Computed values

We ran r2SCAN+D3(BJ) on Y substituting for Zr in ZrGeSSe3 (Cmc21) (1 in 6) and found that its calculated max. energy gap near EF is 0.766 eV and its calculated energy separation between the highest filled and lowest empty states is 0.000 eV.

When a (110)-oriented GaRu4Ti5 surface (P4/mmm) (film thickness 8.7 Å) is calculated with mBEEF, the electronic DOS in a window of about ±0.2 eV centered on the Fermi energy is 0.714 states/eV per atom.

When a (010)-oriented CdPb3SeTe3 surface (Cm) (film thickness 4.4 Å) is calculated with HSE06 hybrid DFT, the calculated energy band gap is 2.26 eV.

When the neutral Sb vacancy in SnLa4SbSe2 (P2/m) (relative to the pure elements, supercell of 32 atoms) is calculated with r2SCAN+D3(BJ) (remark: doubtful: it includes the strain energy of another functional's geometry), the formation energy E_f is 4.05 eV.

We ran HSE06 hybrid DFT on a neutral Al-on-As antisite in InAlAsSb (P3m1) (36-atom cell) (remark: doubtful: the moment doesn't fit the electron count, so bands are partly filled on this k-mesh) and found that its calculated max. energy gap near EF is 0.225 eV, its calculated energy separation between the highest filled and lowest empty states is 0.000 eV, its total spin moment ms of the cell is 1.5 μ_B and its highest spin moment of any atom is 0.214 μ_B.

When the neutral Pt vacancy (site 2 of 3) in Pt3IrGe4 (Pm) (periodic cell with 32 atoms) is calculated with r2SCAN meta-GGA, the electronic DOS in a window of about ±0.4 eV centered on the Fermi energy is 0.263 states/eV per atom.

When neutral antisite As on the Al sublattice (site 8 of 8) in Al8PAs5Sb2 (Cm) (relative to the pure elements, supercell of 48 atoms) is calculated with DFT-LDA (remark: doubtful: it includes the strain energy of another functional's geometry), the formation energy E_f is 1.61 eV.

We ran MS-B86bl on PtTi4Zr (Cmmm) and found that its electronic DOS in a window of about ±0.4 eV centered on the Fermi energy is 1.208 states/eV per atom.

We ran r2SCAN meta-GGA on Sc4AsTe4 (C2/m) and found that its heat of formation is -1.49 eV atom⁻¹.

We ran HSE06 hybrid DFT on a (100)-oriented Mo2WTa3 surface (Cmmm) (film thickness 11.5 Å) (remark: doubtful: it includes the strain energy of another functional's geometry) and found that its E_surf is 2.87 J/m^2.

We ran HSE06 hybrid DFT on a (100)-oriented Ag2Au6Mn surface (C2/m) (film thickness 8.6 Å) and found that its calculated energy band gap is 0.00 eV.

When Pt3IrZr2Si4 (P-4m2) is calculated with r2SCAN+D3(BJ), the electronic DOS in a window of about ±0.4 eV centered on the Fermi energy is 0.191 states/eV per atom.

When the neutral Sr vacancy in InPtMg2Sr (I4mm) (relative to the pure elements, supercell of 25 atoms) is calculated with SevenNet-l3i5 (machine-learned potential), the formation energy E_f is 2.02 eV.

When SnZnAsSb (Cc) is calculated with HSE06 hybrid DFT, the min. internuclear distance is 2.487 Å.

We ran optB86b-vdW on GeSeTe (I212121) and found that its electron band mass is 0.29 mₑ.

When Ge substituting for Sb (8-fold site) in ZnCaBaSb2 (Cmc21) (substitution level 1/12) is calculated with PBEsol+D3, the calculated energy separation between the highest filled and lowest empty states is 0.000 eV.

When a (11-20) slab of PdBa2Ge (film thickness ~9 Å, plane indexed on the ordered lattice, Au replacing the outermost Pd atoms) is calculated with r2SCAN meta-GGA, the electronic DOS in a window of about ±0.2 eV centered on the Fermi energy is 0.631 states/eV per atom.

When Ti substituting for Zr (8-fold site) in Ga3Zr5 (P63/mcm) (substitution level 1/20) is calculated with HSE06 hybrid DFT, the substitution energy is 0.10 eV.

We ran DFT (PBEsol) on the neutral In vacancy (site 2 of 2) in In3La9C2 (P-3m1) (periodic cell with 28 atoms) and found that its electronic DOS in a window of about ±0.4 eV centered on the Fermi energy is 0.948 states/eV per atom.

We ran M06-SX on Zr substituting for Sn in RaB2SnO6 (R-3) (substitution level 1/7) and found that its calculated max. energy gap near EF is 6.167 eV and its calculated energy separation between the highest filled and lowest empty states is 6.167 eV.

When a 2D sheet of ordered Sn0.5Ge0.5Se2 (P21/m) (2 ML) is calculated with BEEF-vdW, the IP is 6.04 eV.

We ran PET-OMat-S (machine-learned potential) on Ca6SeS5 (C2/m) and found that its Debye characteristic temperature from elastic data is 418.9 K.

When I substituting for S (site 7 of 8) in Sn3TiS8 (P3m1) (substitution level 1/24) is calculated with r2SCAN+D3(BJ), the substitution energy is 0.82 eV.

When the neutral Ca vacancy in Al4Ga3CuCa2 (P-4m2) (relative to the pure elements, supercell of 30 atoms) is calculated with r2SCAN meta-GGA, the formation energy E_f is 2.80 eV.

When the (11-20) surface of CsCaInBr6 (P312) (3.6 Å film) is calculated with DFT (PBEsol), the electron affinity is 3.65 eV.

We ran r2SCAN+rVV10 on WRuNi2 (I-4m2) and found that its cell volume per atom is 12.5 A^3/atom.

We ran DFT-LDA on Zr substituting for Ag (site 1 of 2) in silver tetrathiophosphate (Ag3PS4) (Pmn21) (substitution level 1/12) (remark: doubtful: the moment doesn't fit the electron count, so bands are partly filled on this k-mesh) and found that its total spin moment ms of the cell is 0.696 μ_B and its highest spin moment of any atom is 0.274 μ_B.

We ran DFT (PBEsol) on B substituting for Si in MnCu2SiSe4 (I-42m) (substitution level 1/4) and found that its substitution energy is 0.90 eV.

When O substituting for C in Ti3SiCN (P-3m1) (1 in 8) is calculated with r2SCAN meta-GGA, the electronic DOS in a window of about ±0.4 eV centered on the Fermi energy is 0.354 states/eV per atom.

When a (11-20)-oriented Ga4InN2As3 surface (R3m) (film thickness 3.7 Å) is calculated with DFT-LDA, the electron affinity is 3.79 eV.

When the (010) surface of K2TlBr3 (Immm) (13.1 Å film) is calculated with TASK, the IP is 5.94 eV.

We ran r2SCAN meta-GGA on Cd4Ni16LuY3 (P-43m) and found that its electronic DOS in a window of about ±0.4 eV centered on the Fermi energy is 0.788 states/eV per atom and its energy relative to the composition-weighted average of YNi4Cd and LuNi4Cd in their F-43m forms is 0.210 meV/atom.